Computed values

| crystal | case | method | remark | binding energy (positive if bound) relative to a free O atom (charge +1 before and after) [eV] | binding energy (positive if bound) relative to a free O atom (charge 0 before and after) [eV] | binding energy (positive if bound) relative to a free O atom (Fermi level at the VBM of Si) [eV] | binding energy (positive if bound) relative to a free O atom (Fermi level at mid-gap of Si) [eV] | binding energy (positive if bound) relative to a free O atom (Fermi level at the CBM of Si) [eV] |
|---|---|---|---|---|---|---|---|---|
| a regular Si-Si bond with added O near the interface of SiO2 on Si(001) (model 3) | 1.6 Å into the Si from interface 1 | r²SCAN | one site in one model; not checked against measurements | 6.99 | 7.21 | 7.21 | 7.21 | 7.21 |